{"compound": "Ni(dmap)2 adsorbed on Ni/Si-terminated NiSi(111)", "system": "dmap: 1-dimethylamino-2-propoxide", "method": "detailed balance with unit sticking on r2SCAN+rVV10//rev-vdW-DF2", "remark": "the same calculation in rev-vdW-DF2 missed its lab check on binding energies; some starts fell apart, so it may be short-lived", "log₁₀ of the desorption rate coefficient in s⁻¹ at 200 °C": -35.9, "log₁₀ of the desorption rate coefficient in s⁻¹ at 300 °C": -26.6, "log₁₀ of the desorption rate coefficient in s⁻¹ at 400 °C": -20.1}